{"formula": "TiLiSe2", "sg": "No. 164", "case": "using the LiTiS2 cell parameters", "xc": "PBEsol", "in-plane ρλ product [10⁻¹⁶ Ω m²]": 11.54, "(ρλ)_c [10⁻¹⁶ Ω m²]": 24.12}
{"formula": "ZnHgAs", "sg": "No. 216", "xc": "r2SCAN", "formation energy [eV per atom]": 0.24}